First-principles data

With a learned potential, on a structure that it relaxed and DFT didn't, we obtain for Zr5Ge4 (space group No. 14) (partner: Cu(001), face: (1 0 0)) a work of adhesion to Cu(001) by a learned potential, on a structure that it relaxed and DFT didn't of 3.17 J/m², a wetting ratio with Cu(001) by a learned potential, on a structure that it relaxed and DFT didn't of 0.84 and an energy of the interface with Cu(001) by a learned potential, on a structure that it relaxed and DFT didn't of 0.48 J/m².